First-principles data

rhombohedral Sr3Rh2Cu [No. 167], neutral point defect Cu_{i}, 24-atom host supercell, chemical potentials taken from the elemental phases by r2SCAN -> formation enthalpy 0.60 eV
CrPt2Al [P4/mmm] by r2SCAN -> elastic stiffness coefficient c13 167.2 GPa, elastic stiffness coefficient c33 268.9 GPa, elastic stiffness coefficient c44 107.8 GPa, largest atomic spin magnetic moment 3.531 μB, ν (Hill average) 0.312
monoclinic BaAu8Cu4 [No. 12], neutral point defect V_{Au} (14-fold site), 26-atom host supercell by r2SCAN -> DOS within ~0.4 eV of E_F 0.249 states/eV per atom
CsAuSe3 [C2/c], (001) surface, 14.1 Å film by HSE06 -> average nearest-neighbor distance 2.629 Å, geometric slab thickness excluding atomic radii 13.79 Å, minimum atomic pair distance r_min 2.357 Å
Zr3Ir2RhAl3 [P-62m], (10-10) surface, 6.1 Å film by r2SCAN -> E_surf 2.18 J/m2
rhombohedral V6Fe7 [No. 166] by SevenNet-0 (machine-learned potential) -> heat of formation -0.23 eV atom⁻¹
Sn5Se5S [C2/m], (100) surface, 18.3 Å film by PET-MAD-S 1.6 (machine-learned potential) -> E_surf 0.44 J/m2
rhombohedral Cu3Al2(10-11) surface [No. 166], slab thickness = 9.3 Å by r²SCAN-L (remark: doubtful: it includes the strain energy of another functional's geometry) -> E_surf 1.28 J/m2
rhombohedral In2GaP3 [No. 146], neutral point defect V_{Ga} (site 1 of 2), 24-atom host supercell by PBEsol (remark: doubtful: the moment doesn't fit the electron count, so bands are partly filled on this k-mesh) -> total spin magnetic moment of the cell 0.859 μB, largest atomic spin magnetic moment 0.092 μB
tetragonal Hf5MnRh4(110) surface [No. 123], slab thickness = 4.5 Å by r2SCAN (remark: doubtful) -> electron work function 3.93 eV
Ba2ZnBi2 [Cmc21], Te substituting for Bi (8-fold site), 1 in 12 by r2SCAN (remark: doubtful) -> substitution energy E_sub -1.31 eV
monoclinic Cr2MnZnF8(100) surface [No. 12], slab thickness = 3.4 Å by r2SCAN (remark: not the ground state) -> largest atomic spin magnetic moment 4.318 μB
tetragonal BaFeP(100) surface [No. 129], slab thickness = 17.1 Å by PET-OMat-S (machine-learned potential) -> E_surf 0.69 J/m2
B2 PdCu, point defect Nb_{Pd}, 1 out of 16 by BEEF-vdW (remark: doubtful: it includes the strain energy of another functional's geometry) -> substitution energy E_sub 0.10 eV
cubic Au2Al(110) surface [No. 225], slab thickness = 8.5 Å by EAM (force field) -> E_surf 0.59 J/m2
rhombohedral ScSnO2 [No. 166], neutral point defect V_{Sn}, 28-atom host supercell, chemical potentials taken from the elemental phases by LDA (remark: doubtful: it includes the strain energy of another functional's geometry) -> formation enthalpy 1.42 eV